Computed values

At the r2SCAN+rVV10 level, a GdBi$_{15}$Te$_{16}$Se$_{16}$(1$\bar{1}$0) slab (No. 1) shows a surface energy γ of 0.34 J/m².